| crystal | space group | system | functional | result |
|---|---|---|---|---|
| FeCoNi2 | P4/mmm | biaxial ε_∥ = -2%, (001) plane | DFT (LDA) | density of states within about 0.2 eV of the Fermi energy 0.779 states/eV per atom; average electron speed at the Fermi level 3.244 10⁵ m/s; spin polarisation near the Fermi level -28.22 %; maximum local spin moment 2.459 μ_B; ΔE vs. the undeformed cell 10.64 meV/atom; mean in-plane stress σ_∥ (positive = tensile) -8.603 GPa |
| TaW | Cmme | - | DFT-r2SCAN | density of states within about 0.2 eV of the Fermi energy 0.669 states/eV per atom; average electron speed at the Fermi level 6.095 10⁵ m/s; orientationally averaged unscreened plasma frequency 7.184 eV; ⟨ρλ⟩ (orientational average) 7.244 10⁻¹⁶ Ω m² |
| Y3AlN | Pm-3m | biaxial ε_∥ = -0.8%, (111) plane | TM | density of states within about 0.2 eV of the Fermi energy 0.400 states/eV per atom; ΔE vs. the undeformed cell 1.897 meV/atom; mean in-plane stress σ_∥ (positive = tensile) -1.721 GPa |
| NbVW2 | Fm-3m | - | r²SCAN+rVV10 | density of states within about 0.2 eV of the Fermi energy 0.744 states/eV per atom; average electron speed at the Fermi level 6.140 10⁵ m/s |
| Mo2RhC | P63/mmc | - | r²SCAN+SOC | density of states within about 0.2 eV of the Fermi energy 0.705 states/eV per atom |
| Ti2Li | I4/mmm | in the Ti2Ag lattice | DFT-HSE06 | density of states within about 0.2 eV of the Fermi energy 0.459 states/eV per atom; average electron speed at the Fermi level 4.508 10⁵ m/s |
| LaTi2Ni | P4/mmm | in the LaSc2Ni lattice | DFT-PBEsol | density of states within about 0.2 eV of the Fermi energy 1.945 states/eV per atom; average electron speed at the Fermi level 1.808 10⁵ m/s; orientationally averaged unscreened plasma frequency 3.358 eV; basal-plane Drude plasma energy ħω_p 3.533 eV; c-axis Drude plasma frequency 2.977 eV; ⟨ρλ⟩ (orientational average) 10.45 10⁻¹⁶ Ω m² |
| PdNiCuSi | I-4m2 | - | DFT-PBEsol | density of states within about 0.2 eV of the Fermi energy 0.418 states/eV per atom; average electron speed at the Fermi level 6.193 10⁵ m/s; orientationally averaged unscreened plasma frequency 6.752 eV; basal-plane Drude plasma energy ħω_p 5.801 eV; c-axis Drude plasma frequency 8.334 eV; ⟨ρλ⟩ (orientational average) 8.652 10⁻¹⁶ Ω m² |